First-principles data

[HSE06-D3(BJ)//r2SCAN+rVV10] amorphous HfO2 bearing 6.7 fluorine atoms per square nanometer, reaction Ru(tmm)(CO)3 → Ru(tmm)(CO)2* + CO (Ru(tmm)(CO)3 = tricarbonyl(trimethylenemethane)ruthenium) at a full inhibitor layer of aniline (bound by aniline → aniline*; 3.3 per nm²), surface cell area 1.19 nm² (remark: not checked against measurements; from a constrained structure, not a true saddle; one patch of a glass that a learned potential made; the slab has a lower form): transition-state energy relative to the separated reactants = 1.97 eV, activation barrier relative to the adsorbed state = 2.59 eV, ΔE_TS = E_TS(with inhibitor) − E_TS(without inhibitor), best site on each surface = 1.19 eV
[rev-vdW-DF2//r2SCAN+rVV10] a-SiO2 with a surface OH coverage of 4.1 per nm², reaction C6H6O3P* + H* → C6H6 + HO3P* at a full inhibitor layer of phenylphosphonic acid (bound by PhPO3H2 + OH* → PC6H6O3* + H2O; 3.4 per nm²), surface cell area 1.45 nm² (remark: r2SCAN+rVV10 missed its lab check on layers' densities and losses; one patch of a glass that a learned potential made; other bonds change too; the slab has a lower form): activation energy barrier = 3.03 eV, maximum barrier from a local minimum on the reaction path = 3.09 eV, reaction energy ΔE, products in the adsorbed state = 0.12 eV, overall reaction energy to the desorbed, non-interacting products = 0.52 eV, gaseous product desorption energy = 0.41 eV
[optB88-vdW//r2SCAN+rVV10] bare W(110), reaction C9H13O3Si* + H2O → SiPh(OMe)3 + OH* at a full inhibitor layer of trimethoxy(phenyl)silane (bound by SiPh(OMe)3 → SiC9H13O3* + ½ H2; 1.3 per nm²), 1.48 nm² cell (remark: r2SCAN+rVV10 missed its lab check on layers' densities and losses; some of the layer's molecules broke further as it was packed): reaction energy with the products still adsorbed, referenced to the separated reactants = -1.45 eV, reaction energy including product desorption, relative to the separated reactants = 1.53 eV, gaseous product desorption energy = 2.99 eV
[r2SCAN+rVV10] clean (0001) facet of Ru, tricarbonyl(trimethylenemethane)ruthenium adsorbed on a full inhibitor layer of 1,3-diisopropylimidazol-2-ylidene (bound by IiPr → C9H15N2* + ½ H2; 1.9 per nm²), surface cell area 1.57 nm² (remark: not checked against measurements): molecular ΔE_ads (negative for binding) = -0.48 eV